First-principles data

monoclinic zirconium dioxide (No. 14), complex formed by a Ta-for-Zr substitution and a Mg-for-Zr substitution, charge -2, spin 1/2, about C1 symmetry, nucleus: Zr with 7 O at 2.07 to 2.26 Å, 3.47 Å from the atom with the most spin by DD-PBE0 on HSE06 geometries (remark: hardly checked against measurements for such a metal; the isotropic part lacks core polarization) → axial ⁹¹Zr hyperfine coupling b (A∥ = a + 2b) -0.63 MHz
ordered Hf$_{0.5}$Zr$_{0.5}$O$_2$ (No. 7), complex formed by a W-for-Hf substitution and a F-for-O substitution, polar orthorhombic phase, Hf and Zr in alternate (001) planes, charge 0, spin 3/2, on the O site with 2 Hf and 1 Zr at a mean 2.11 Å, about C1 symmetry, nucleus: Zr with 7 O at 2.04 to 2.25 Å, 3.35 Å from the atom with the most spin by DD-PBE0 on HSE06 geometries (remark: hardly checked against measurements for such a metal; the isotropic part lacks core polarization) → axial ⁹¹Zr hyperfine coupling b (A∥ = a + 2b) 0.31 MHz